Simulation summary

According to r2SCAN+rVV10, the reaction NH3(g) → NH2* + H* (dissociative adsorption; NH2 goes to the Sc atom and H to the N atom) at two bonded surface atoms (bare Sc and bare N) on clean GaN(10-10) surface (cell cross-section 1.32 nm² parallel to the surface) has a Bader charge of the reacting Sc atom at the transition state of 1.96 e and a Bader charge of the reacting H atom at the transition state of 0.47 e.